bare (110) face of molybdenum, tricarbonyl(trimethylenemethane)ruthenium adsorbed on a full inhibitor layer of acetylacetone (enol) (bound by Hacac → C5H7O2* + ½ H2; 3.3 per nm²), less one molecule per cell,, 1.54 nm² cell / transition-state theory on rev-vdW-DF2//r2SCAN+rVV10 (remark: not checked against measurements; it binds more strongly between the inhibitors; rates may be too high at low temperature; with estimated vibrations) / log10 of the rate coefficient for molecular desorption in s⁻¹ at 150 °C: 12.4
methylated amorphous SiO2 (a model of SiOCH), with 2.8 Si-CH3 and 1.4 OH per nm², H2 adsorbed on a full inhibitor layer of acetic acid (bound by AcOH + OH* → C2H3O2* + H2O; 0.7 per nm²), 1.45 nm² cell / transition-state theory on HSE06-D3(BJ)//r2SCAN+rVV10 (remark: r2SCAN+rVV10 missed its lab check on layers' densities and losses; one patch of a glass that a learned potential made; the slab may have a lower form) / log10 of the rate coefficient for molecular desorption in s⁻¹ at 150 °C: 12.4 / log10 of the rate coefficient for molecular desorption in s⁻¹ at 250 °C: 12.4 / log10 of the rate coefficient for molecular desorption in s⁻¹ at 350 °C: 12.4 / log10 of the rate coefficient for molecular desorption in s⁻¹ at 450 °C: 12.4
Si0.5Ge0.5(100)-(2×1):H (1 H per dimer atom), Si2H6 adsorbed, 1.22 nm² cell / transition-state theory on ωB97M-V//r2SCAN+rVV10 (remark: not checked against measurements; one random arrangement of the alloy) / log10 of the rate coefficient for molecular desorption in s⁻¹ at 150 °C: 10.9 / log10 of the rate coefficient for molecular desorption in s⁻¹ at 250 °C: 11.8 / log10 of the rate coefficient for molecular desorption in s⁻¹ at 350 °C: 12.4 / log10 of the rate coefficient for molecular desorption in s⁻¹ at 450 °C: 12.8
bare (111) face of copper, (cyclopentadienyl)tris(dimethylamido)hafnium adsorbed on a full inhibitor layer of hexafluoroacetylacetone (enol) (bound by Hhfac → C5HO2F6* + ½ H2; 2.7 per nm²), 1.48 nm² cell / transition-state theory on optB88-vdW//r2SCAN+rVV10 (remark: not checked against measurements; with estimated vibrations) / log10 of the rate coefficient for molecular desorption in s⁻¹ at 150 °C: 10.3 / log10 of the rate coefficient for molecular desorption in s⁻¹ at 250 °C: 12.0
bare (110) face of tungsten, tetrakis(dimethylamido)hafnium adsorbed on a full inhibitor layer of iodoethane (bound by EtI → C2H4* + I* + ½ H2; 2.7 per nm²), 1.48 nm² cell / transition-state theory on rev-vdW-DF2//r2SCAN+rVV10 (remark: not checked against measurements; with estimated vibrations) / log10 of the rate coefficient for molecular desorption in s⁻¹ at 150 °C: 12.4
bare (0001) face of ruthenium, tetrakis(dimethylamido)hafnium adsorbed on a full inhibitor layer of butanal (bound by butanal → C4H7O* + ½ H2; 3.8 per nm²), 1.57 nm² cell / transition-state theory on rev-vdW-DF2//r2SCAN+rVV10 (remark: not checked against measurements; with estimated vibrations) / log10 of the rate coefficient for molecular desorption in s⁻¹ at 150 °C: 12.8
amorphous Al2O3 with 7.2 OH per nm², tetrakis(dimethylamido)hafnium adsorbed on a full inhibitor layer of aniline (bound by aniline + OH* → C6H6N* + H2O; 4.5 per nm²), 1.11 nm² cell / transition-state theory on ωB97M-V//r2SCAN+rVV10 (remark: not checked against measurements; one patch of a glass that a learned potential made; the slab has a lower form; with estimated vibrations) / log10 of the rate coefficient for molecular desorption in s⁻¹ at 150 °C: 10.6 / log10 of the rate coefficient for molecular desorption in s⁻¹ at 250 °C: 12.3
bare TiN(100), (2,4-dimethylpentadienyl)(ethylcyclopentadienyl)ruthenium adsorbed on a full inhibitor layer of pyridine (bound by pyridine → C5H4N* + ½ H2; 4.5 per nm²), less one molecule per cell,, 1.78 nm² cell / transition-state theory on optB88-vdW//r2SCAN+rVV10 (remark: not checked against measurements; its electronic state is in doubt; with estimated vibrations) / log10 of the rate coefficient for molecular desorption in s⁻¹ at 150 °C: 9.8 / log10 of the rate coefficient for molecular desorption in s⁻¹ at 250 °C: 11.6 / log10 of the rate coefficient for molecular desorption in s⁻¹ at 350 °C: 12.8
amorphous TiO2 surface bearing 4.1 OH groups per nm², tricarbonyl(trimethylenemethane)ruthenium adsorbed on a full inhibitor layer of 3-hexyne (bound by hexyne + H* → C6H11*; 2.7 per nm²), 1.46 nm² cell / transition-state theory on optB88-vdW//r2SCAN+rVV10 (remark: not checked against measurements; one patch of a glass that a learned potential made; with estimated vibrations) / log10 of the rate coefficient for molecular desorption in s⁻¹ at 150 °C: 11.1 / log10 of the rate coefficient for molecular desorption in s⁻¹ at 250 °C: 12.3
NH2/NH-terminated amorphous Si3N4 (4.3 NH2/nm², 4.3 NH/nm²), Mo(CO)6 adsorbed on a full inhibitor layer of butyltrihydroxysilane (bound by Si(nBu)(OH)3 + NH2* → SiC4H11O3* + NH3; 3.4 per nm²), 1.16 nm² cell / transition-state theory on rev-vdW-DF2//r2SCAN+rVV10 (remark: not checked against measurements; one patch of a glass that a learned potential made; the slab has a lower form; with estimated vibrations) / log10 of the rate coefficient for molecular desorption in s⁻¹ at 150 °C: 12.7
Si(100)-(2×1) with two H per dimer, one on each dimer atom, (1-ethyl-1,4-cyclohexadiene)(ethylbenzene)ruthenium adsorbed, 1.18 nm² cell / transition-state theory on optB88-vdW//r2SCAN+rVV10 (remark: not checked against measurements) / log10 of the rate coefficient for molecular desorption in s⁻¹ at 150 °C: 9.3 / log10 of the rate coefficient for molecular desorption in s⁻¹ at 250 °C: 11.0 / log10 of the rate coefficient for molecular desorption in s⁻¹ at 350 °C: 12.2 / log10 of the rate coefficient for molecular desorption in s⁻¹ at 450 °C: 13.0
disordered RuO2 layer on Ru(0001), with 3.8 OH per nm² (a model of ruthenium's native oxide), tricarbonyl(trimethylenemethane)ruthenium adsorbed on a full inhibitor layer of butanethiol (bound by BuSH + OH* → C4H9S* + H2O; 3.8 per nm²), less one molecule per cell,, 1.57 nm² cell / transition-state theory on rev-vdW-DF2//r2SCAN+rVV10 (remark: not checked against measurements; its electronic state is in doubt; one patch of a glass that a learned potential made; the reference layer relaxed to a lower form; with estimated vibrations) / log10 of the rate coefficient for molecular desorption in s⁻¹ at 150 °C: 12.9
amorphous Ta2O5 surface bearing 4.7 OH groups per nm², full inhibitor layer of pyridine (bound by pyridine → pyridine*), 1.27 nm² cell, 1.6 molecules per nm² / transition-state theory on r2SCAN+rVV10 (remark: this method missed its lab check on layers' densities and losses; one more molecule would fit; one patch of a glass that a learned potential made; the slab has a lower form) / log10 of the rate coefficient for molecular desorption in s⁻¹ at 150 °C: 3.0 / log10 of the rate coefficient for molecular desorption in s⁻¹ at 250 °C: 5.7 / log10 of the rate coefficient for molecular desorption in s⁻¹ at 350 °C: 7.5 / log10 of the rate coefficient for molecular desorption in s⁻¹ at 450 °C: 8.8
amorphous HfO2 surface bearing 6.7 OH groups per nm², tetrakis(ethylmethylamido)hafnium adsorbed on a full inhibitor layer of butylphosphonic acid (bound by BuPO3H2 + OH* → PC4H10O3* + H2O; 3.3 per nm²), 1.19 nm² cell / transition-state theory on HSE06-D3(BJ)//r2SCAN+rVV10 (remark: not checked against measurements; one patch of a glass that a learned potential made; with estimated vibrations) / log10 of the rate coefficient for molecular desorption in s⁻¹ at 150 °C: 12.0